Relaxed structures from a DFT study of the reaction H2O* + O* → 2 OH* on Ni/Si-terminated NiSi(111) precovered with 13.0 O per nm²

They can include metastable forms and reference structures, such as a clean host or a free molecule. Learned potentials proposed many of the starting structures, and made any amorphous part.

A slab (Ni42O15Si48), relaxed in rev-vdW-DF2 with the first 51 atoms held:
105
Lattice="12.2077 0 0 -3.6401 9.4845 0 0 0 25" pbc="T T F"
Si 10.925 0.632 6
Si 5.643 3.794 6
Si 0.36 6.955 6
Ni 10.224 2.833 6.214
Ni 4.942 5.995 6.214
Ni -0.341 9.156 6.214
Si 5.426 0.475 6.349
Si 0.144 3.637 6.349
Si 7.069 6.798 6.349
Si 1.746 1.488 6.425
Si 8.671 4.65 6.425
Si 3.389 7.811 6.425
Ni 3.874 2.291 6.56
Ni -1.409 5.453 6.56
Ni 5.516 8.614 6.56
Si 8.455 1.331 6.774
Si 3.172 4.492 6.774
Si -2.11 7.654 6.774
Ni 6.365 2.25 7.511
Ni 1.083 5.412 7.511
Ni 8.008 8.573 7.511
Ni -0.119 1.743 7.78
Ni 6.806 4.905 7.78
Ni 1.523 8.066 7.78
Si 9.998 2.662 8.517
Si 4.716 5.824 8.517
Si -0.567 8.985 8.517
Ni 2.372 1.702 8.731
Ni 9.297 4.863 8.731
Ni 4.015 8.025 8.731
Si 6.102 0.357 8.942
Si 4.499 2.505 8.866
Si 0.82 3.518 8.942
Si -0.783 5.667 8.866
Si 7.745 6.68 8.942
Si 6.142 8.828 8.866
Ni 8.229 1.16 9.077
Ni 2.947 4.321 9.077
Ni -2.336 7.483 9.077
Si 0.603 0.2 9.291
Si 7.528 3.361 9.291
Si 2.246 6.522 9.291
Ni 10.721 1.119 10.028
Ni 5.438 4.28 10.028
Ni 0.156 7.441 10.028
Ni 4.236 0.612 10.296
Ni -1.046 3.773 10.296
Ni 5.879 6.934 10.296
Si 2.147 1.531 11.033
Si 9.072 4.692 11.033
Si 3.789 7.854 11.033
Ni 6.681 0.549 11.239
Ni 1.426 3.731 11.165
Ni 8.373 6.861 11.273
Si 5.162 2.394 11.401
Si -0.092 5.558 11.418
Si 8.824 1.299 11.469
Si 3.51 4.516 11.532
Ni 2.032 6.311 11.507
Si -1.694 7.72 11.509
Si 6.848 8.572 11.491
Ni -3.232 9.45 11.498
Ni 7.349 3.129 11.6
Si -0.282 2.267 11.788
Si 6.636 5.425 11.816
Si 1.388 8.53 11.957
Ni 9.817 3.133 12.446
Ni 4.568 6.287 12.378
Ni -0.711 9.453 12.569
Ni -2.035 5.765 12.746
Ni 3.172 2.622 12.811
Ni 4.885 8.846 12.807
Ni 10.6 0.813 12.879
Ni 5.269 4.074 13.03
Ni -0.026 7.145 13.175
Ni 0.002 4.115 13.296
Ni 6.095 1.858 13.427
Ni 0.911 1.684 13.546
O 4.073 1.147 13.737
Si 8.182 5.937 13.797
Si 7.981 3.047 13.917
Si 2.915 8.641 13.986
O 1.2 0.086 14.526
Si 1.905 3.723 14.513
Si 4.075 6.164 14.555
O 7.376 7.123 14.599
Si 5.881 7.839 14.62
O 7.903 4.536 14.658
Si -1.378 5.805 14.827
O 2.799 7.219 14.864
Si -1.25 8.55 14.872
Si 9.86 1.097 14.989
O 6.042 0.33 15.105
O 8.481 2.011 15.115
Si 4.889 3.706 15.197
O 3.27 4.668 15.21
Si 4.491 0.878 15.309
Si -0.425 3.295 15.408
O -1.686 7.177 15.698
O 6.005 9.096 15.714
O 10.997 1.938 15.86
O -0.13 9.235 15.91
O 1.152 3.331 15.97
O -1.252 4.626 15.975
O 4.451 2.339 16.059
